LaLiGa (P6₃/mmc)
functional: PET-OMAD-S (machine-learned potential)
bulk modulus B_0: 42 GPa

Li₂HgSiSe₄ (Aem2)
functional: PBEsol
bulk modulus B_0: 34 GPa

KHSe (P2₁/m), at the lattice parameters of RbHSe
functional: PET-MAD-S 1.6 (machine-learned potential)
bulk modulus B_0: 7 GPa

Fe₂Pt₃Co₂ (C2/m)
functional: MACE-MPA-0 (machine-learned potential)
bulk modulus B_0: 214 GPa

Co₂Ag₃Cu₂ (C2/m)
functional: MACE-MPA-0 (machine-learned potential)
bulk modulus B_0: 107 GPa

CaPdPO₆ (P312)
functional: PBEsol
bulk modulus B_0: 126 GPa

VPdGa (P6₃/mmc)
functional: r2SCAN
remark: not the ground state; doubtful
bulk modulus B_0: 179 GPa

Ni₂Ir₂GeSi (P4/mmm)
functional: MACE-MPA-0 (machine-learned potential)
bulk modulus B_0: 182 GPa

In₄Ga₃AlSb₈ (P4̄m2)
functional: PET-OMat-S (machine-learned potential)
bulk modulus B_0: 40 GPa

HfZrTi2Cr2Ru2 (P-4m2)
functional: SevenNet-l3i5 (machine-learned potential)
bulk modulus B_0: 174 GPa

NaHgSe (C2/m)
functional: PET-MAD-S 1.6 (machine-learned potential)
bulk modulus B_0: 15 GPa

Ga₄Sb₃N (Pm3̄m)
functional: r2SCAN
bulk modulus B_0: 71 GPa

Li₂HgGeS₂Se₂ (Fmm2), at the lattice parameters of Li₂HgSiS₂Se₂
functional: PBEsol
bulk modulus B_0: 44 GPa

TlGaO₂ (Ima2)
functional: MACE-MPA-0 (machine-learned potential)
bulk modulus B_0: 63 GPa

La₆InSn₂ (P6̄2m)
functional: PBEsol
bulk modulus B_0: 48 GPa

Y₄PtTe₃ (Cmmm)
functional: SevenNet-l3i5 (machine-learned potential)
bulk modulus B_0: 52 GPa